V4N3 in I4/mmm was studied in GGA-PBEsol, where its density of states N(E) averaged over approximately EF ± 0.2 eV equals 0.655 states/eV per atom.
Ga6Cd3ZnLi2Ba3 in No. 5 was studied in PET-OMAD-S (machine-learned potential), where its ΔEf equals -0.31 eV per atom.
The (001) face of CuNaF3 in No. 62 (10.7 Å thick film) was studied in GGA-PBEsol (remark: doubtful: two programs disagree under PBEsol), where its net spin moment equals 0.10 μ_B/atom.
Within HISS, Ag5Zr in No. 123 is found to have a calculated energy gap of 0.00 eV.
The (010) surface of Y3RhNi in P21/m (5.9 Å film) was studied in HISS, where its calculated energy gap equals 0.00 eV.
Within GGA-PBEsol, the (10-10) face of CrKS2 in No. 164 (6.2 Å thick film) is found to have a maximum site-projected spin moment of 2.715 μB.
Within r²SCAN, AlNi2SiGe2 in No. 1 is found to have an average distance d_avg from Si to the 4 nearest atoms of 2.416 Å.
Within GGA-PBEsol, Al(Zn) in ZnBaGe3 in No. 107 (substituted fraction x = 1/5) is found to have a density of states N(E) averaged over approximately EF ± 0.4 eV of 0.318 states/eV per atom.
Within HISS, the (10-11) face of Ga2InAu4 in No. 166 (3.6 Å thick film) is found to have a density of states N(E) averaged over approximately EF ± 0.2 eV of 0.252 states/eV per atom.
Within HSE, the (001) face of wolframite-type MoMgO4 in No. 13 (9.8 Å thick film) is found to have a surface formation energy of 0.74 J/m2.
CoIr3Ni3Ru5 in No. 44 was studied in GGA-PBEsol, where its calculated energy gap equals 0.00 eV.
Pt(Pd) in PdCs2S2 in No. 36 (25% Pt-doped) was studied in HSE, where its calculated largest eigenvalue gap in the neighborhood of the Fermi level equals 2.065 eV and its calculated HOMO-LUMO gap equals 2.065 eV.
Bi(Cd) in Zn2Hg2CdS5 in No. 160 (substituted fraction x = 1/4) was studied in MS-PBEl (remark: doubtful: it includes the strain energy of another functional's geometry), where its substitutional energy equals 2.32 eV.
Within GGA-PBEsol, Br(Zn) (site 1 of 2) in β-ZnP2 in No. 14 (substituted fraction x = 1/16) (remark: doubtful) is found to have a cell spin magnetic moment of 0.351 μB and a maximum site-projected spin moment of 0.048 μB.
Within MACE-MPA-0+D3(BJ) (machine-learned potential), Ba5Bi2O2 in C2/m is found to have a Hill shear modulus of 13.04 GPa, a modulus of elasticity (Hill average) of 33.08 GPa, a Poisson's ratio νH in the Hill approximation of 0.269, a speed of sound (longitudinal, polycrystalline) of 2.608 km s⁻¹, a polycrystalline transverse sound velocity of 1.467 km s⁻¹ and a Debye temperature (elastic) of 149.1 K.
Within GGA-PBEsol, TiIr2 in Fd-3m is found to have a V/N of 15.5 Å³/atom.
Pd(Si) (site 6 of 8) in 24R-SiC (12.5% Pd-doped) was studied in mBJ (remark: doubtful: the moment doesn't fit the electron count, so bands are partly filled on this k-mesh), where its cell spin magnetic moment equals 0.520 μB and its maximum site-projected spin moment equals 0.185 μB.
Within r²SCAN, neutral Va(Se) in Nb4TaSe2S2 in No. 12 (27-site supercell) is found to have a density of states N(E) averaged over approximately EF ± 0.4 eV of 0.546 states/eV per atom.
Neutral Va(Se) (site 1 of 4) in ZnCd3Se4 in No. 6 (32-site supercell) was studied in r2SCAN+D4, where its calculated largest eigenvalue gap in the neighborhood of the Fermi level equals 1.794 eV and its calculated HOMO-LUMO gap equals 1.794 eV.
Within PET-OMat-S (machine-learned potential), La2AsSb in No. 123 (remark: without LO-TO splitting) is found to have a maximum zone-center phonon frequency (no LO-TO splitting) of 145 1/cm.
The (110) surface of fluorite-type PtSn2 in Fm-3m (9.1 Å film) was studied in LDA (remark: doubtful: it includes the strain energy of another functional's geometry), where its surface formation energy equals 0.82 J/m2.
The (100) face of CoRh in No. 141 (3.6 Å thick film) was studied in r²SCAN, where its net spin moment equals 1.64 μ_B/atom.
Within r2SCAN+SOC, a two-dimensional crystal of GeSbTe3 is found to have a density of states N(E) averaged over approximately EF ± 0.4 eV of 0.471 states/eV per atom.
Na(Pb) (site 2 of 7) in Pb7S3Se3Te in No. 8 (substituted fraction x = 1/21) was studied in HSE (remark: doubtful: it includes the strain energy of another functional's geometry), where its substitutional energy equals -0.45 eV.